Compound  Symmetry  Theory  B_0 [GPa]
orthorhombic NbMnP  Pnma, No. 62  r²SCAN  183